Calculated properties

- MgAgAs-type TiPtGe, Sc-for-Ge substitution, site fraction 1/8: r2SCAN meta-GGA lattice constant a 5.994 Å, mean distance from the doped site to its 4 nearest neighbours 2.593 Å, change in volume per atom 2.357 %
- MgLa2Sn9 (space group No. 123), Ga-for-Sn substitution (site 3 of 4), site fraction 1/18: r2SCAN meta-GGA lattice constant a 4.760 Å, lattice constant c 14.12 Å, mean distance from the doped site to its 12 nearest neighbours 3.365 Å, change in volume per atom -1.027 %
- Ti3Pt (space group No. 223), Si-for-Pt substitution, site fraction 1/8: r2SCAN meta-GGA lattice constant a 5.020 Å, mean distance from the doped site to its 12 nearest neighbours 2.821 Å, change in volume per atom -0.170 %
- HfZr2Ti4N7 (space group R3m), O substituting for N (site 4 of 7), 4.76% O: r2SCAN meta-GGA lattice constant a 3.108 Å, lattice constant c 53.08 Å, mean distance from the doped site to its 6 nearest neighbours 2.313 Å, change in volume per atom 0.230 %